[Meep, on r2SCAN+rVV10] Zn7Al [P-6m2]: wire-grid extinction ratio at 365 nm = 31.6 dB, wire-grid transmittance at 365 nm = 85 %